DFT results

Task: estimate the rev-vdW-DF2 result for the decomposition of surface-bound CH<sub>2</sub>NH to surface-bound CH<sub>2</sub>N and hydrogen adatom on Cu(111).
Answer: N-H bond length in the transition state (breaking bond) 1.52 Å, TS imaginary mode frequency with a frozen slab (absolute value) 1227 cm^-1, q<sub>Bader</sub>(ads) at the TS -0.37 e and ZPE(TS) − ZPE(reactant state) -0.22 eV

Task: estimate the scalar-relativistic r2SCAN result for the isolated neutral As–Sr diatomic system (lowest electronic state found).
Answer: highest occupied one-electron energy level at an internuclear separation of 1.3 Å -3.00 eV, highest occupied one-electron energy level at an internuclear separation of 1.4 Å -3.03 eV, highest occupied one-electron energy level at an internuclear separation of 1.5 Å -3.06 eV, highest occupied one-electron energy level at an internuclear separation of 1.6 Å -3.08 eV, highest occupied one-electron energy level at an internuclear separation of 1.8 Å -3.24 eV and highest occupied one-electron energy level at an internuclear separation of 2 Å -3.74 eV